At the rev-vdW-DF2 level, an ordered monolayer of the phosphonic acid C18H39O3P (R-PO(OH)2 → RPO3* + H2, R = octadecyl) on pristine (111) facet of Cu (packing density 3.64 molecules/nm², 1 per supercell) (remark: this kind of calculation missed its lab check; such tilts were far too large) shows an angle between the chain axis and the surface normal of 51 °. According to DFT-HSE06, a Si vacancy near the interface of SiO2 on 4H-SiC(11-20) (3.8 Å into the 4H-SiC from interface 2, at a site bonded to 4 C) (remark: one site in one model) has a total spin magnetisation in charge state -3 of 1 Bohr magnetons, a shortest C···C separation across the vacancy, charge state -3 of 3.32 Å and a largest atomic Hirshfeld spin population, on C, charge state -3 of 0.56 Bohr magnetons.